vdW-DF-C09 gives fluorite hafnium oxide an energy relative to the Pca21 structure of 52.68 meV/atom.